| Crystal | Symmetry | System | Functional | Result |
|---|---|---|---|---|
| C14H10F6N2 | P-1 | - | r2SCAN+rVV10 | electron effective mass m_e* along the b direction 4.7 m₀; electron effective mass m* along a direction tilted 10° from the reciprocal axis a* 21 m₀ |
| Pd₃SnTe | No. 26 | 119Sn Mössbauer spectroscopy | r2SCAN | δ_IS (Sn, rel. to CaSnO₃ or SnO₂) 1.84 mm/s; electric quadrupole splitting at the tin nucleus -1.23 mm/s; principal EFG component V_zz at the Sn site 14.5 ×10²¹ V/m²; EFG asymmetry parameter η at the Sn site 0.32 |
| TaNiIrAl | No. 119 | - | r2SCAN | elastic constant C11 312 GPa; elastic constant C12 176 GPa; elastic constant C13 203 GPa; elastic constant C33 326 GPa; elastic constant C44 123 GPa; elastic constant C66 87.8 GPa |
| TlCaTeI | R3m | - | r2SCAN+rVV10 shifted to the HSE06 gap | long-wavelength index of refraction 2.45; high-frequency dielectric constant 6.00; real refractive index (589 nm) 2.66; zero-frequency electronic birefringence Δn(0) 0.049; optical anisotropy Δn (589 nm) 0.053; Abbe number 8.7 |
| NiCrO4 | Cmcm | - | r2SCAN+U | elastic constant C44 56.6 GPa; elastic constant C55 60.3 GPa; elastic constant C66 50.7 GPa |
| Ti₄ZnInC₂ | No. 187 | - | r2SCAN | ħω_p 3.85 eV; rms Fermi velocity ⟨v_F²⟩^(1/2) 4.24 ×10⁵ m/s; ρ_0 × λ 14.9 ×10⁻¹⁶ Ω m²; ω_p,min 1.50 eV; maximum plasma frequency 4.59 eV; ρ × λ (best axis) 10.7 ×10⁻¹⁶ Ω m² |
| MgPd6In8 | R-3 | - | r2SCAN | absolute value of eQV_zz/h at the palladium nucleus 31.7 MHz; highest pure quadrupole resonance frequency of palladium 9.05 MHz |
| RbTlGa₂Cl₈ | No. 148 | - | r2SCAN+rVV10 shifted to the HSE06 gap | direct-transition absorption onset at α = 1 × 10⁴ cm⁻¹ 6.16 eV; calculated absorption onset relative to the band gap 0.28 eV; direct-transition absorption onset at α = 10 × 10⁴ cm⁻¹ 6.39 eV; direct optical absorption coefficient α at λ = 589 nm 0.00 per μm; maximum theoretical PV efficiency for a 0.5-micrometer-thick absorber (direct absorption only) 0.0 % |